DFT results

transition-state theory on RPBE//r2SCAN+rVV10 run on otherwise Cl-covered Si(001) with a (2×1) reconstruction, reaction C2H2(g) → C2H2* (addition to dangling bonds; one C atom bonds to each site) at the two atoms of one dimer (bare Ge and bare Ge), 2.36 nm² cell (remark: r2SCAN+rVV10 missed its lab check on barriers) finished: base-10 logarithm of the per-site rate (s⁻¹, per free site) of barrier crossing from the gas at 1 Torr and 400 °C = 1.7, base-10 logarithm of the per-site rate (s⁻¹, per free site) of barrier crossing from the gas at 1 Torr and 600 °C = 2.0, base-10 logarithm of the per-site rate (s⁻¹, per free site) of barrier crossing from the gas at 1 Torr and 800 °C = 2.1, base-10 logarithm of the per-site rate (s⁻¹, per free site) of barrier crossing from the gas at 1 Torr and 1000 °C = 2.3
r²SCAN run on non-crystalline In–Ga–Zn oxide with [In]:[Ga]:[Zn] = 1:3:2, Zn atom (bonded to 4 O; 2.49 Å from the defect) at an O vacancy holding two H (charge +2; as one H on metal and a hydroxyl; the missing O was bonded to 2 Ga and 1 Zn; nearest metals Ga at 1.9 Å, Ga at 2.0 Å, Zn at 2.9 Å, Ga at 3.3 Å and Ga at 3.3 Å) (remark: not checked against measurements; a learned potential made the glass; without the cell's charged background, about 0.2 eV higher per unit of positive charge; with the core hole its sign may differ) finished: initial-state contribution to the Zn 1s binding energy shift from the average over Zn atoms in the defect-free film = 0.19 eV, initial-state Zn 1s core-level shift (CLS) from the same atom's binding energy in the pristine structure = 0.63 eV
r²SCAN run on a-InGaZnO4 obtained at a quenching rate of 270 K ps⁻¹, O atom (bonded to 2 In and 1 Ga; 3.40 Å from the defect) at an O vacancy holding one H (charge +1; as H on metal; the missing O was bonded to 2 In and 2 Zn; nearest metals In at 1.9 Å, In at 2.4 Å, Zn at 2.8 Å, Zn at 2.8 Å and Zn at 3.0 Å) (remark: not checked against measurements; a learned potential made the glass; without the cell's charged background, about 0.2 eV higher per unit of positive charge; with the core hole its sign may differ) finished: initial-state contribution to the O 1s binding energy shift from the average over O atoms in the defect-free film = 0.22 eV, initial-state O 1s core-level shift (CLS) from the same atom's binding energy in the pristine structure = 0.09 eV
HSE06 ΔSCF run on SiO2/Si(111), O atom (bonded to 2 Si at 1.59 to 1.60 Å with an angle of 167°; 3.0 Å from the defect's centre; 5.9 Å into the amorphous SiO2 from the interface) at interstitial H (charge +1; 5.1 Å into the amorphous SiO2 from the interface) in a stack (remark: atoms' shifts narrowly missed their lab check; one small model of the interface) finished: EB − ⟨EB⟩ for O 1s (average taken inside the amorphous SiO2 without the defect) = 0.83 eV
r2SCAN+rVV10 run on clean (110) facet of Mo, inhibitor layer of thiophene (bound by thiophene → C4H4S*), 1.54 nm² cell, 0.7 molecules per nm² finished: work function φ = 4.36 eV
a mean-field microkinetic model on optB88-vdW//rev-vdW-DF2 (worse than guessing on published processes) run on thermal ALD of Ir on Ir(111) from Ir(acac)3, then O2, doses: 10 Pa for 2 s then 100 Pa for 10 s, with 5 s purges, acac: acetylacetonate (remark: this model missed its lab check; the model has no sink for the precursor's carbon, so any that stays limits growth) finished: bottom of the ALD process temperature window, scan of 50–400 °C = 250 °C
transition-state theory on HSE06-D3(BJ)//r2SCAN+rVV10 run on otherwise H-covered Si(001) with a (2×1) reconstruction, reaction SiHCl* → Si* + HCl(g) (elimination from an adsorbed fragment; the group's Cl leaves with one of its own H atoms) bridging neighbouring atoms of two dimers in one row (Si and Si), 2.36 nm² cell (remark: not checked against measurements; the reference surface relaxed to a lower form) finished: log10 of the rate constant in s⁻¹ at 400 °C = -5.0, log10 of the rate constant in s⁻¹ at 600 °C = -0.7, log10 of the rate constant in s⁻¹ at 800 °C = 2.1, log10 of the rate constant in s⁻¹ at 1000 °C = 3.9
a collision-limit estimate on r2SCAN-D4//PBE0-D3(BJ) run on gas-phase reaction B(GeH3)Cl2 → BCl2 + GeH3 (remark: not checked against measurements) finished: upper bound on log10(k∞/s⁻¹) at 200 °C = -16.7, upper bound on log10(k∞/s⁻¹) at 300 °C = -10.8, upper bound on log10(k∞/s⁻¹) at 400 °C = -6.6